{"formula": "LaB2N3", "sg": "P63/mcm", "xc": "PBE0", "DFT-PBE0 energy gap Eg [eV]": 3.22}